ordered GaP₀.₂As₀.₈ (I4̄m2) was studied in GGA-PBEsol, where its harmonic mean of the directional hole effective masses equals 0.098 m_0, its polycrystalline shear modulus in the Voigt-Reuss-Hill approximation equals 45.04 GPa, its VRH Young's modulus equals 111.9 GPa, its C11 equals 140.3 GPa and its C12 equals 25.09 GPa. Within PBEsol+D3(BJ), SiSbH (R3m) is found to have a calculated E_g of 1.30 eV.